Computed values

- Bi$_2$Hg$_4$KAs (space group P4/mmm, tetragonal): r2SCAN meta-GGA (remark: doubtful: it relaxed to a cell whose proportions differ from the given one's by over 8%) calculated bandgap energy 0.00 eV
- Zn$_6$SiGe$_2$O$_{12}$ (space group P1, triclinic): DD-RSH-CAM calculated bandgap energy 6.52 eV
- Pt$_4$SeS$_7$ (space group Pm, monoclinic): HSE06+D3 calculated bandgap energy 1.40 eV
- AcCN$_2$F (space group P2$_1$/m, monoclinic), (010) surface plane, slab thickness = 8.2 Å: HISS calculated bandgap energy 4.81 eV